DFT results

With PBEsol on HSE06 geometries, we obtain for interstitial Mo (Moᵢ) in m-hafnia (charge -3, spin 1/2, about C1 symmetry, nucleus: Mo with 4 O at 2.10 to 2.23 Å and 6 Hf at 2.55 to 2.75 Å, part of the defect and with the most spin) (remark: transition-metal guests' couplings missed their lab check; this charge is never the stable one; the orbital term is left out, and may be large) an isotropic ⁹⁵Mo hyperfine coupling a of -158 MHz and an axial ⁹⁵Mo hyperfine coupling b (A∥ = a + 2b) of -19.2 MHz.